1. beta-zinc pyrovanadate: G₀W₀@r2SCAN calculated G0W0 band gap 3.66 eV